Lu5ScGa10O24 (C2, #5)
functional: DFT-r2SCAN
volume per atom: 11.3 Å³/atom

Th2NiC2 (I4/mmm, #139)
functional: r2SCAN+rVV10
crystallographic density D_x: 10.50 g/cm^3
energy relative to competing phases: -58 meV/atom
cohesive energy of the solid: 7.08 eV/atom
total density of states (TDOS) at E_F: 0.27 per eV per atom

A-type CoSi2/Si (Pt first, 2/3 Al in plane 0, doping 3 × 10²⁰ cm⁻³)
functional: DFT-PBEsol
interfacial work of separation: 2.63 J/m^2
depth of the Fermi level in the slab's own bands: 0.00 eV

Nd3CuAl5 (P2/m, #10), H interstitial (H_{i})
functional: DFT-r2SCAN
remark: 4f moments left out
binding energy of an extra hydrogen atom to the host lattice: 0.64 eV
excess volume of the cell with one added H atom over the pristine cell: -4.5 Å^3
change in the cell's net magnetic moment due to a single hydrogen interstitial: 0.00 Bohr magnetons